Fe4HfTa (space group F-43m); HSE06 hybrid DFT; N(E) within ~0.4 eV of E_F 0.432 states/eV per atom; spin polarization ratio near the Fermi energy 36.86 %; max. atomic spin moment m_s 2.922 Bohr magnetons
Se8Ti3Zr (space group P-3m1); DFT-LDA; N(E) within ~0.4 eV of E_F 0.350 states/eV per atom
Ga2MgZr (space group P4/mmm), neutral missing Ga atom (V_Ga), calculated in a cell of 32 atoms; HSE06 hybrid DFT; N(E) within ~0.4 eV of E_F 0.269 states/eV per atom
InIr2Ti2 (space group P4/mbm); HISS; N(E) within ~0.4 eV of E_F 0.477 states/eV per atom
Co3GeY2 (space group P63/mmc), neutral missing Y atom (V_Y), calculated in a cell of 36 atoms; v2-sregTM; N(E) within ~0.4 eV of E_F 0.839 states/eV per atom; spin polarization ratio near the Fermi energy -36.10 %; net spin magnetic moment per cell 16.97 Bohr magnetons; max. atomic spin moment m_s 1.285 Bohr magnetons
CuGa3Hf3 (space group C2/m); SCAN+rVV10; N(E) within ~0.4 eV of E_F 0.548 states/eV per atom
MgSc5 (space group P-6m2), Lu dopant on a Sc site (Lu_Sc) (site 1 of 3), site fraction 1/20; r2SCAN+rVV10; N(E) within ~0.4 eV of E_F 1.577 states/eV per atom
Au4Mg2Sn (space group C2/m); MS0; N(E) within ~0.4 eV of E_F 0.288 states/eV per atom